DFT results

DFT-HSE06 run on Pt2B (space group P63/mmc) (remark: doubtful: it includes the strain energy of another functional's geometry) finished: E − E(Pnnm) = 101.2 meV atom⁻¹
B3PW91 run on α-PbO2-type CaCl2 (remark: doubtful: it includes the strain energy of another functional's geometry) finished: E − E(Pnnm) = 0.450 meV atom⁻¹
rev-vdW-DF2 run on InS (space group R-3m) finished: E − E(Pnnm) = 19.59 meV atom⁻¹